Fe7Al in I4/mmm, no. 139 (species: O2) was studied in r²SCAN, where its energy given off on taking up O2 equals 9.92 eV per molecule and its mass that the first step takes up as O2 equals 5.7 %.

Within r²SCAN, Ni6InSi in P4/mmm (species: O2) is found to have an energy given off on taking up O2 of 7.32 eV per molecule and a mass that the first step takes up as O2 of 6.5 %.

YIr2Si2 in I4/mmm (species: O2) was studied in r²SCAN, where its energy given off on taking up O2 equals 9.04 eV per molecule and its mass that the first step takes up as O2 equals 5.6 %.

rocksalt hafnium(III) nitride in Fm-3m, no. 225 (species: O2) was studied in r²SCAN, where its energy given off on taking up O2 equals 9.43 eV per molecule and its mass that the first step takes up as O2 equals 1.8 %.

Ta4N5 in I4/m, no. 87 (species: O2) was studied in r²SCAN, where its energy given off on taking up O2 equals 7.64 eV per molecule and its mass that the first step takes up as O2 equals 5.0 %.

Ta2N (tantalum heminitride) in P-31m, no. 162 (species: O2) was studied in r²SCAN, where its energy given off on taking up O2 equals 8.34 eV per molecule and its mass that the first step takes up as O2 equals 10.6 %.

C49 hafnium digermanide (species: O2) was studied in r²SCAN, where its energy given off on taking up O2 equals 10.04 eV per molecule and its mass that the first step takes up as O2 equals 9.9 %.

TiWB2 in Amm2 (species: O2) was studied in r²SCAN, where its energy given off on taking up O2 equals 8.26 eV per molecule and its mass that the first step takes up as O2 equals 2.8 %.